Within PBE+U, Cr2Ba2SiO7 (P21, no. 4) is found to have a V/N of 16 Å^3/atom.

Within PBE, PtNi3Ge4 (Pm) (+4.5% biaxial strain in the (001) plane) is found to have a V/N of 15 Å^3/atom.

TiZr2HfO8 (C222, no. 21) (ε_[001] = +0.8%, uniaxial) was studied in PET-OMat-S (machine-learned potential), where its V/N equals 14 Å^3/atom.

CrSi4NbN6 (P-3m1, no. 164) was studied in LDA, where its computed bandgap equals 0.0 eV.